single gas-phase pair of neutral Sc and Y atoms, lowest-energy electronic state found
functional: scalar-relativistic r²SCAN
HOMO energy at 1.2 Å: -3.80 eV
HOMO energy at 1.3 Å: -3.10 eV
HOMO energy at 1.4 Å: -2.65 eV
HOMO energy at 1.5 Å: -2.37 eV
HOMO energy at 1.6 Å: -2.23 eV
HOMO energy at 1.8 Å: -2.29 eV

α-cristobalite SiO₂(101) surface with 4.9 NH₂/nm², band of the free N-H stretch of weakly hydrogen-bonded NH2 bonded to Hf and Si (one mode per cell) at the reacting site after the step N-H* + Hf(NEtMe)4 → N-Hf(NEtMe)3* + HNEtMe, in-plane cell area of 1.6 nm²
functional: GGA-PBEsol
remark: not checked against measurements; one of several forms of this termination; the product may have lower forms; rough, from few k-points
absolute IR intensity A per cell (E ∥ surface, both directions summed): 76 km/mol

benzaldehyde adsorbed on amorphous HfO2 with 6.7 OH per nm², adsorbed as the whole molecule, 0.84 per square nanometre
functional: rev-vdW-DF2//r²SCAN+rVV10
remark: not checked against measurements; one small patch, and a learned potential made the glass
adsorption energy, negative when adsorption is favourable: -1.15 eV

LaCuSn (P63/mmc), r2SCAN structure
functional: PBEsol + Boltzmann transport with a constant mean free path
remark: the same calculation in r2SCAN missed its lab check; the mean Hall coefficient's sign depends on the scattering that is assumed; so anisotropic that a polycrystal's value can lie far from the mean
ordinary RH (B ∥ a, B → 0, 295 K): -5.55 ×10⁻¹⁰ m³/C
low-field ordinary RH (295 K, H ∥ c): -1.58 ×10⁻¹⁰ m³/C
direction-averaged ordinary low-field Hall coefficient RH at 295 K (negative for electrons): -4.23 ×10⁻¹⁰ m³/C

the gas-phase ligand exchange GeCl4 + AlI3 → GeCl3I + AlClI2
functional: transition-state theory with Eckart tunneling on ωB97M-V//ωB97X-D3(BJ)
remark: not checked against measurements
log10 of the per-collision reaction probability at 100 °C in the high-pressure limit: -10.8
log10 of the per-collision reaction probability at 200 °C in the high-pressure limit: -9.7
log10 of the per-collision reaction probability at 300 °C in the high-pressure limit: -9.0
log10 of the per-collision reaction probability at 400 °C in the high-pressure limit: -8.5

S vacancy near the interface of amorphous Al₂O₃ on monolayer MoS₂, interface 2, 1.5 Å into the single-layer MoS₂, bonded to 3 Mo
functional: r²SCAN+rVV10
remark: one site in one model; a nearby site is lower; a lower state of another sort isn't counted; a broken-symmetry spin state; the same calculation in HSE06 missed its lab check
(0/-1) charge transition level above the VBM of monolayer MoS₂: 1.30 eV

aqueous cleavage of the Si-O bond of Si(C2H5)(OH)2-OSiH3 (a cluster model of a low-k film or a silane's monolayer) by acid hydrolysis with H3O⁺, with 3 extra explicit water molecules and 1 M etchant, via an associative route
functional: ωB97M-V/C-PCM//B3LYP-D4
remark: this method missed its lab check; the change with temperature is unreliable; probably too high, as the hydronium must stay beside the bond
log10 of the Eyring rate constant per bond (s⁻¹) at 80 °C and 1 M etchant: -2.4
log10 of the Eyring rate constant per bond (s⁻¹) at 160 °C and 1 M etchant: -1.4

bare C54-phase TiSi₂(001), surface Ti atom (bonded to 8 Si, and to Cl of the adsorbate; 0.1 Å above the adsorbate-free surface's top heavy atom; one of 2 alike) beside reacted Cl2 (split into 2 × Cl (on Ti)), at a coverage of 0.64/nm²
functional: PBEsol ΔSCF on r²SCAN+rVV10 geometries
remark: its lab check passed, but had no case like this; the thin slab distorts; the surface is metastable, as it has a lower form; its calibration, in a metal, may not carry over; other products may be lower
EB(Ti 2p3/2) (EF = 0, calibrated to one experimental line): 454.23 eV

amorphous Ta₂O₅ with 4.7 OH/nm², reaction HfCp(OMe)3 → HfC8H14O3(H)* (in which the surface's O-H bond parts, with what it took from the surface in brackets; HfCp(OMe)3 = (cyclopentadienyl)trimethoxohafnium), A = 1.27 nm² per cell
functional: r²SCAN+rVV10
remark: not checked against measurements; one patch of a glass that a learned potential made; the slab has a lower form
energy of the adsorbed products relative to the separated reactants: -2.31 eV

amorphous phase of InGaZnO₄ (270 K/ps quench), O atom (bonded to 1 In, 1 Ga and 1 Zn; 3.82 Å from the defect) at interstitial H (charge +1; as a hydroxyl; nearest metals Zn at 2.4 Å, In at 2.6 Å, Ga at 2.6 Å, In at 2.8 Å and In at 2.9 Å)
functional: HSE06 on r²SCAN geometries
remark: such values missed their lab check; a learned potential made the glass
¹⁷O C_Q: -5.42 MHz

molybdenum silicide (Mo₅Si₃) (I4/mcm), randomly distributed substitutional Mo on Si sites, c = 6.2/100 per lattice site, or 17% relative to Si sites only, static ions, directional average
functional: LDA + Kubo-Greenwood on PBEsol geometries
remark: not checked against measurements; may be somewhat high, as the method gives the perfect crystal a resistivity too
electrical resistivity in the T → 0 limit: 117 μΩ cm
residual electrical resistivity normalized by defect concentration: 19 μΩ cm per % of sites

undercoordinated C site (three Si neighbors, one dangling bond) to which H has been added near the boundary between SiO₂ and the polar planes of 4H-SiC, distance from interface 2 0.9 Å, within 4H-SiC, (0001̄) C-face in contact with SiO₂
functional: HSE
remark: one site in one model; a lower structure may be missing; this method missed its lab check
detachment energy of hydrogen as a free atom, with the charge state staying at 0: 4.34 eV
E_bind relative to an isolated H atom (Fermi energy at the 4H-SiC VBM, positive for exothermic binding): 4.34 eV
energy gain on capture of a neutral H atom from vacuum (Fermi level at the centre of the 4H-SiC gap, positive if exothermic): 4.34 eV
binding energy relative to an isolated H atom with the Fermi level at the conduction band minimum of 4H-SiC (positive = bound): 3.06 eV

the reaction CH3CH* → CH3* + CH* on Ru(10-15)
functional: rev-vdW-DF2
remark: not checked against measurements
reaction energy with each species adsorbed separately: -0.65 eV

Pd (Fm3̄m), cadmium impurity atom on the (111) facet, Cd adatom attached to the close-packed B-type step (triangular microfacet) of unreconstructed vicinal (332), terrace width 12.7 Å, one Cd per 8.2 Å of step
functional: GGA-PBEsol
z − z(unrelaxed step edge): -0.01 angstrom
Δx from the unrelaxed step edge (+x towards the lower terrace): 2.30 angstrom
closest Cd-Pd contact: 2.70 angstrom

calcium iridium silicide (CaIrSi₃) (I4mm), at the r2SCAN equilibrium geometry
functional: LAK
ρ₀λ product along a (constant mean free path approximation): 17.2 ×10⁻¹⁶ Ω m²
(ρ₀λ)_c, constant mean free path: 13.2 ×10⁻¹⁶ Ω m²
product of bulk resistivity and electron mean free path ρ0λ (constant λ, conductivity averaged over directions): 15.6 ×10⁻¹⁶ Ω m²

gas-phase dissociative ionization e⁻ + GeCl3(NHtBu) → GeCl2(NHtBu)⁺ + Cl + 2 e⁻
functional: r²SCAN-D4//ωB97X-D3(BJ)
remark: not checked against measurements
Eth (thermochemical, 0 K): 11.11 eV